{"formula": "monoclinic Hf2O3Se", "sg": "P2_1/c", "xc": "r2SCAN", "volume [Å³/atom]": 13.2}
{"formula": "trigonal Ga5AgBa7Se15", "sg": "P31c", "xc": "r²SCAN+rVV10", "shear modulus [GPa]": 15, "Young's modulus [GPa]": 40}